With r²SCAN, we obtain for tetragonal UCr4C4 (I4/m, tetragonal) a bulk elastic modulus of 188 GPa.